We ran PBEsol ΔSCF on r2SCAN+rVV10 geometries on a C atom (bonded to 3 H and C; 2.6 Å above the adsorbate-free surface's top heavy atom) of intact adsorbed AlEt3 on clean β-Si3N4(0001) surface (coverage 0.67 per nm²) (remark: not checked against measurements; the surface is metastable, as it has a lower form; at best metastable, as a reacted form is lower) and found that its C 1s BE shift from gas-phase Et3Al (reference atom: C bonded to 3 H and C) is 0.52 eV.
We ran one-shot HSE06 on r2SCAN+rVV10 orbitals and geometries on an unsupported (110) slab of rutile TiO2 (space group P42/mnm) containing 6 cation layers (2×1 cell, bare, doped with 1 Sr for Ti and 1 O vacancy per 38 Å² cell, dopants in the outermost cation layer) (remark: not checked against measurements; the k-mesh can miss a band edge) and found that its ionization energy of the surface near the dopants is 7.18 eV and its ionisation potential of the surface furthest from the dopants is 8.33 eV.
When nitrogen substituting for oxygen complexed with silicon substituting for yttrium in C-type Y2O3 (charge +2, on the Y site with 6 O at 2.25 to 2.33 Å, atom: Y with 5 O at 2.17 to 2.27 Å and 1 N at 2.41 Å, 2.4 Å from the defect) is calculated with PBEsol ΔSCF on r2SCAN geometries (remark: such values missed their lab check, which had only other elements), the yttrium 3d core-electron binding energy minus its value at the same site in the defect-free lattice is 0.41 eV and the Y 3d core-level shift with respect to the site-averaged pristine bulk value is 0.39 eV.
When niobium substituting for hafnium complexed with the nitrogen interstitial in monoclinic HfO2 (charge +1, spin 1/2, about C1 symmetry, nucleus: N with 1 O at 1.33 Å, 1 Nb at 2.09 Å and 2 Hf at 2.21 to 2.46 Å, part of the defect and with the most spin) is calculated with PBEsol on HSE06 geometries (remark: this charge is never the stable one; the sign means little, as η is near 1), the ¹⁴N nuclear quadrupole coupling constant is -4.00 MHz.
When Al-site Co at an a-type TED in Al1 N1 (P63mc) (Burgers vector 1/3⟨11-20⟩, line along [0001], glide plane (1-100), core structure: 4 ring, one defect per 10.0 Å of line) is calculated with DFT (r2SCAN), the Co nearest-neighbour distance at the dislocation core (q = -1) is 2.00 Å, the net atomic charge of Co at the dislocation core from Löwdin population analysis, charge state -1 is 1.22 e, the local magnetic moment of Co at the dislocation core, charge state -1 (Hirshfeld partitioning) is 2.51 μ_B, the distance from the dislocation core center to the most stable site, q = -1 is 2.3 Å and the Voronoi excess volume, before segregation, of its most favourable core site at charge -1 is 11.4 %.
When yttrium substituting for zirconium complexed with the hydrogen interstitial in ordered Hf0.5Zr0.5O2 (Pc) (net spin 1 μB at charge -1 and 0 μB at charge -2, in a metastable form at charge -1) is calculated with HISS (remark: one charge is never the lowest (negative U); such values missed their lab check), the Franck–Condon relaxation energy in charge state -1 after a vertical transition from charge state -2 is 2.00 eV, the Huang–Rhys factor in charge state -1, starting from the geometry of charge state -2 is 72, the effective harmonic phonon energy of the q = -1 potential energy curve in the -1/-2 configuration coordinate diagram is 25 meV, the Franck–Condon relaxation energy in charge state -2 after a vertical transition from charge state -1 is 2.69 eV, the Huang–Rhys factor in charge state -2, starting from the geometry of charge state -1 is 75 and the effective harmonic phonon energy of the q = -2 potential energy curve in the -1/-2 configuration coordinate diagram is 33 meV.
We ran hybrid DFT (HSE06) on Mg on Si's site next to vanadium (V, which isn't a vacancy) on Si's site in 4H-SiC (P63mc) (4H polytype, charge 0, spin 1/2, on the hexagonal site of Si and the quasi-cubic site of Si, about C1 symmetry, nucleus: C with 4 Si at 1.88 to 1.90 Å, 2.89 Å from the atom with the most spin) and found that its smallest-magnitude principal value of the ¹³C hyperfine tensor is 3.15 MHz, its principal ¹³C hyperfine coupling constant of intermediate magnitude is 3.23 MHz, its largest-magnitude principal value of the ¹³C hyperfine tensor is 31.4 MHz and its core contribution to A_iso(¹³C) is -10.5 MHz.
We ran LC-ωPBE-D3(BJ)/SMD//B3LYP-D4 on the aqueous reaction SiH(OH)2-NHSiH3 + H2PO4⁻ (Si–N scission, SiN_x cluster model) (3 further explicit waters, etchant at 1 mol/L, associative path) (remark: this method missed its lab check; ωB97M-V's Si-N barriers are far below those from measured etch rates) and found that its maximum Gibbs energy rise from the reactants or any minimum to a later transition state at 25 °C is 54.8 kJ mol⁻¹ and its log₁₀(k_TST/s⁻¹) per bond (25 °C, [etchant] = 1 M) is 3.2.
When potassium substituting for gallium in wurtzite GaN (charge 0, spin 1, about Cs symmetry, nucleus: Ga with 4 N at 1.92 to 1.96 Å, 1.96 Å from the atom with the most spin, mean of 2 alike) is calculated with DD-PBE0 on HSE06 geometries, the ⁶⁹Ga nuclear quadrupole coupling eQV_zz/h is 18.8 MHz and the Voronoi spin population of the atom is -0.003 electrons.
We ran rev-vdW-DF2 on the band of the Si-O stretch of OH bonded to Hf and Si (one mode per cell) at the reacting site after the step O-Hf(OMe)3* → O-HfH(OMe)2* + H2C=O (earlier: Hf(OMe)4 monomer binds at O-H and loses OMe as MeOH) on hydroxylated (101) face of α-cristobalite SiO2 with 4.9 OH nm⁻² present as single silanols (1.6 nm² cell) (remark: such values missed their lab check in r2SCAN+rVV10; the product may have lower forms) and found that its harm. freq. is 797 1/cm.
We ran TASK on Ga1 Pt1 Sc1 (Pnma) (remark: not checked against measurements) and found that its areal ballistic conductance for transport normal to the (001) plane is 0.388 ×10¹⁵ S/m², its areal ballistic conductance for transport normal to the (100) plane is 0.629 ×10¹⁵ S/m², its areal ballistic conductance for transport normal to the (010) plane is 0.514 ×10¹⁵ S/m², its areal ballistic conductance for transport normal to the (110) plane is 0.595 ×10¹⁵ S/m², its areal ballistic conductance for transport normal to the (101) plane is 0.582 ×10¹⁵ S/m² and its areal ballistic conductance for transport normal to the (011) plane is 0.492 ×10¹⁵ S/m².
When the aqueous oxidation of the Si-Si bond of SiH(NH2)2-SiH3 (a cluster model of silicon-rich nitride) by HO2⁻ (3 further explicit waters, etchant at 1 mol/L, an alternative to the lowest path found, multistep oxidation) is calculated with ωB97M-V/SMD//B3LYP-D4 (remark: this method missed its lab check), the maximum Gibbs energy rise from the reactants or any minimum to a later transition state at 25 °C is 59.9 kJ mol⁻¹.
We ran binary-encounter-Bethe (BEB) theory on G0W0 levels//ωB97X-D3(BJ) on gaseous ZnMe(NMe2) (name: (dimethylamido)(methyl)zinc) (remark: not checked against measurements) and found that its electron kinetic energy at the ionisation cross-section peak (E_peak) is 79 eV.
We ran DFT (r2SCAN) on an O atom (bonded to 1 In, 1 Ga and 1 Zn at 1.82 to 2.12 Å) (the lower in coupling of 2 such) in a-InGaZnO (In:Ga:Zn = 1:3:6) (defect-free, quenched sample 8) (remark: such values missed their lab check; a learned potential made the glass) and found that its NQCC C_Q for ¹⁷O is -4.40 MHz and its η (EFG) is 0.44.
When an ordered monolayer of the amine C6H7N (R-NH2 → RNH2*, R = phenyl) on bare (100)-oriented copper surface (3.94 molecules per nm², 2 per cell) is calculated with rev-vdW-DF2 (remark: this kind of calculation missed its lab check; such changes were mostly too negative; not every molecule is bonded to the surface), the coating-induced work function change is -1.16 eV.
When bond scission in SiCl4* giving SiCl3* + Cl* on Si-terminated tetragonal MoSi2(112) after adsorption of an additional 16.9 Si atoms nm⁻² (1.24 nm² cell) is calculated with RPBE//rev-vdW-DF2 (remark: the layer has a lower arrangement that the search missed; the surface itself rearranges; counts from the reactant's rearranged layer; DFT didn't follow the whole path), the saddle-point energy with respect to the gaseous reactant is 0.58 eV and the coverage-induced shift of the transition-state energy from its clean-surface value, both relative to the gas phase is -0.78 eV.